With DFT-LDA, we obtain for SbInO3 (#161) (remark: doubtful: it includes the strain energy of another functional's geometry) a formation energy of -1.71 eV per atom.
With GGA-PBEsol, we obtain for In2PAs (P3m1) a formation energy of -0.19 eV per atom.
Calculations on Ga2InAlS4Se2 (#1) with DFT-LDA yield a formation energy of -0.77 eV per atom.
With r²SCAN, we obtain for Ru2CaSrP2 (#74) a formation energy of -0.94 eV per atom.
With GGA-PBEsol, we obtain for Ti3Cu (Pm-3n) a formation energy of -0.08 eV per atom.
Calculations on SnCdPb2Te4 (#166) with OFR2 (remark: doubtful: it includes the strain energy of another functional's geometry) yield a formation energy of -0.38 eV per atom.
With HSE, we obtain for Nb3W5 (Im-3m) a formation energy of -0.05 eV per atom.
Calculations on PtNbS3Se (#156) with SCAN+rVV10 yield a formation energy of -0.60 eV per atom.
With r²SCAN+SOC, we obtain for Al4Se3STe2 (#5) a formation energy of -0.70 eV per atom.
With vdW-DF-C09, we obtain for Ba4AsCl5 (#71) a formation energy of -2.53 eV per atom.
Calculations on Al5Rh3 (#42) with LAK (remark: doubtful: it includes the strain energy of another functional's geometry) yield a formation energy of -0.72 eV per atom.
With MACE-MPA-0 (machine-learned potential), we obtain for Al4Ni2IrPt (#25) a formation energy of -0.79 eV per atom.
With HSE, we obtain for YZn3As3 (P63/mmc) a formation energy of -0.70 eV per atom.
With GGA-PBEsol, we obtain for BaNa4P2 (#166) a formation energy of -0.52 eV per atom.
Calculations on MgSnBr6 (R-3) with PET-MAD-S 1.6 (machine-learned potential) yield a formation energy of -1.16 eV per atom.
With HSE, we obtain for Al5Zn3 (#65) a formation energy of 0.04 eV per atom.
Calculations on Au2HgSiS4 (I-42m) with WC yield a formation energy of -0.20 eV per atom.
With DFT-LDA, we obtain for CuAuF6 (#148) a formation energy of -1.27 eV per atom.
Calculations on Mg3NbIr4 (P4/mmm) with SevenNet-0 (machine-learned potential) yield a formation energy of -0.52 eV per atom.
Calculations on ZnPtMo (#99) with GGA-PBEsol yield a formation energy of -0.22 eV per atom.
Calculations on CsBaSrO6I (R3) with r²SCAN yield a formation energy of -1.83 eV per atom.
Calculations on In3Al2P3As2 (Imm2) with MACE-MPA-0 (machine-learned potential) yield a formation energy of -0.35 eV per atom.
With GGA-PBEsol, we obtain for AuSi2P3 (Imm2) a formation energy of -0.16 eV per atom.
With PET-OMat-S (machine-learned potential), we obtain for Ni2CoGe3 (#123) a formation energy of -0.05 eV per atom.
Calculations on Ga2ZnSiN4 (#25) with rVV10 (remark: doubtful: it includes the strain energy of another functional's geometry) yield a formation energy of -0.56 eV per atom.
With r²SCAN, we obtain for Al2NiSc (#63) a formation energy of -0.70 eV per atom.
Calculations on NbTiGe (#46) with rev-vdW-DF2 (remark: doubtful: it includes the strain energy of another functional's geometry) yield a formation energy of -0.43 eV per atom.
With DFT-LDA, we obtain for Ta2Mg3CaN6 (#1) (remark: doubtful: it includes the strain energy of another functional's geometry) a formation energy of -1.62 eV per atom.
With DFT-LDA, we obtain for GaPd2Mg (#123) a formation energy of -0.71 eV per atom.
Calculations on GeO2 (P21/c) with GGA-PBEsol yield a formation energy of -1.65 eV per atom. Measurements on GeO2 (quartz type, P3121) find a formation enthalpy of -131.7 kcal/mol.
Calculations on Li2BaCaP2 (P-3m1) with optB88-vdW yield a formation energy of -1.15 eV per atom.
With GGA-PBEsol, we obtain for ZnRbAs (#187) a formation energy of -0.41 eV per atom.